ZrMnP₂S (P2₁/m) | r2SCAN+rVV10 | formation enthalpy: -1.06 eV/atom
Mg₃Au₂Al₅ (C2/m) | DFT (r2SCAN) | formation enthalpy: -0.31 eV/atom